ordered Ge0.3Si0.7 (Cm), gallium dopant on a silicon site (GaSi) (site 6 of 7), 1 out of 21 / PET-MAD-S 1.6 (machine-learned potential) / substitution energy E_sub: 0.14 eV
NiSc6Te2 (P31m), bromine dopant on a tellurium site (BrTe), 1 out of 6 / DFT-r2SCAN (remark: doubtful: it includes the strain energy of another functional's geometry) / substitution energy E_sub: 1.02 eV
Ga4In2P5As (P1), tin dopant on an indium site (SnIn) (next to 1 As and 3 P), 1 out of 4 / DFT-PBEsol / substitution energy E_sub: 0.89 eV
ordered Ge1.5Si1.5N4 (R3), oxygen dopant on a nitrogen site (ON) (next to 3 Ge), 1 out of 16 / DFT-PBEsol (remark: doubtful) / substitution energy E_sub: -0.08 eV
TiSiC2 (P3m1), aluminum dopant on a titanium site (AlTi), 1 out of 9 / rSCAN (remark: doubtful: it includes the strain energy of another functional's geometry) / substitution energy E_sub: 1.54 eV
WMoSSe3 (Cm), Sb substituting for S (next to 1 Mo and 2 W), 1 in 4 / rev-vdW-DF2 (remark: doubtful: it includes the strain energy of another functional's geometry) / substitution energy E_sub: 2.96 eV
wurtzite zinc monoselenide, phosphorus dopant on a selenium site (PSe), (0001)-oriented, in-plane biaxial strain of +2%, 1 of 18 sites doped / PET-OMat-S (machine-learned potential) / substitution energy E_sub: 1.32 eV
Zr2Si (I4/mcm), Sc substituting for Zr, 1 in 16 / DFT-PBEsol / substitution energy E_sub: 0.45 eV
L12 Pt3Ni, manganese dopant on a nickel site (MnNi), 1 out of 8 / SevenNet-0 (machine-learned potential) / substitution energy E_sub: -0.90 eV
Al3CuNiPt (R3m), iron dopant on a nickel site (FeNi), 1 out of 4 / DFT-r2SCAN / substitution energy E_sub: 0.24 eV
ordered Hg0.5Zn0.5Se (R3m), indium dopant on a mercury site (InHg), biaxial ε∥ = -1% in (0001) ({111} in cubic indices), 1/7 substitution / DFT-r2SCAN (remark: doubtful: it includes the strain energy of another functional's geometry) / substitution energy E_sub: -0.23 eV
tetragonal diplatinum silicide, iridium dopant on a platinum site (IrPt), 1 out of 16 / PET-OMat-S (machine-learned potential) / substitution energy E_sub: -0.07 eV
Al3ScC3 (P63/mmc), silicon dopant on an aluminum site (SiAl) (4-fold site), 1 out of 18 / optB88-vdW (remark: doubtful: it includes the strain energy of another functional's geometry) / substitution energy E_sub: 0.83 eV
Al3Ba3SiGe2 (R32), zinc dopant on a silicon site (ZnSi), 1 out of 4 / DFT-r2SCAN (remark: doubtful: it includes the strain energy of another functional's geometry) / substitution energy E_sub: 0.48 eV
ordered Sn1.5Si1.5N4 (P-6), bismuth dopant on a silicon site (BiSi), 1 out of 6 / DFT-r2SCAN (remark: doubtful) / substitution energy E_sub: 6.37 eV
lithium nitrate (R-3c), cobalt dopant on a lithium site (CoLi), 1 out of 8 / LAK (remark: doubtful: it includes the strain energy of another functional's geometry) / substitution energy E_sub: 3.02 eV
C14 ZrAl2 (P63/mmc), In substituting for Al (site 1 of 2), 1 in 24 / PET-OMat-S (machine-learned potential) / substitution energy E_sub: 0.94 eV
niobium(III) nitride (P-3m1), carbon dopant on a nitrogen site (CN), 1 out of 18 / MACE-MPA-0 (machine-learned potential) / substitution energy E_sub: 1.54 eV
carbon, substitutional silicon atom (SiC) in a sheet, at an equibiaxial in-plane strain of +3.2%, 1 of every 32 replaced / DFT-PBE (remark: doubtful: it includes the strain energy of another functional's geometry) / substitution energy E_sub: 2.83 eV
SnC (P3m1), B substituting for C (site 1 of 3), 1 in 12 / PW91 (remark: doubtful: it includes the strain energy of another functional's geometry) / substitution energy E_sub: -1.29 eV
Na2KAsO4 (I-42m), silicon dopant on an arsenic site (SiAs), 1 out of 4 / DFT-r2SCAN / substitution energy E_sub: -1.82 eV
TaSiC2 (P63mc), arsenic dopant on a carbon site (AsC) (next to 3 Si and 1 Ta), 1 out of 16 / MACE-MPA-0 (machine-learned potential) / substitution energy E_sub: 0.32 eV
ZnCd5S3Se3 (P3m1), chlorine dopant on a sulfur site (ClS) (next to 4 Cd), 1 out of 9 / DFT (LDA) / substitution energy E_sub: 0.55 eV
NbW2CN2 (P-6m2), As substituting for N, 1 in 8 / DFT-PBEsol / substitution energy E_sub: 4.68 eV
ordered Mg0.25Zn0.75O (R-3m), nitrogen dopant on an oxygen site (NO) (next to 6 Zn), 1 out of 16 / DFT-r2SCAN (remark: doubtful: it includes the strain energy of another functional's geometry) / substitution energy E_sub: 4.70 eV
Sr2NCl (R-3m), S substituting for N, 1 in 7 / DFT-PBE / substitution energy E_sub: -1.52 eV
Mo3WSeTe7 (P3m1), arsenic dopant on a tellurium site (AsTe) (site 5 of 7), 1 out of 28 / rVV10 / substitution energy E_sub: 0.58 eV
ordered GaSe0.5S0.5 (P-6m2), chlorine dopant on a sulfur site (ClS), 1 out of 8 / DFT (LDA) (remark: doubtful: it includes the strain energy of another functional's geometry) / substitution energy E_sub: 0.80 eV
carborundum (I-4m2), bismuth dopant on a silicon site (BiSi), (001)-oriented, in-plane biaxial strain of +0.5%, 1 of 16 sites doped / DFT-PBE (remark: doubtful) / substitution energy E_sub: 5.86 eV
WNbSe3Te (P3m1), indium dopant on a niobium site (InNb), 1 out of 4 / rev-vdW-DF2 (remark: doubtful: it includes the strain energy of another functional's geometry) / substitution energy E_sub: 2.77 eV
NbP (Imm2), Si substituting for P (site 1 of 2), under +0.75% of biaxial strain in the (100) plane, 1 in 18 / PET-OMat-S (machine-learned potential) / substitution energy E_sub: 1.58 eV
Al3NO3 (R-3m), germanium dopant on a nitrogen site (GeN), 1 out of 4 / DFT-r2SCAN (remark: doubtful: it includes the strain energy of another functional's geometry) / substitution energy E_sub: 9.93 eV